DFT results

formula  case  functional  remark  log10 of the forward rate coefficient in s⁻¹ at 200 °C  log10 of the forward rate coefficient in s⁻¹ at 300 °C  log10 of the forward rate coefficient in s⁻¹ at 400 °C
the reaction CH3CH(CH3)OH* → CH3C(CH3)OH* + H* on Ru(0001) precovered with 1.3 dmpd per nm²  1.59 nm² cell, dmpd: 2,4-dimethylpentadienyl  harmonic transition-state theory on RPBE//rev-vdW-DF2  may be too fast, as any rise to the separated fragments isn't counted; the reactant is unbound in this method, so this means little  1.0  3.0  4.4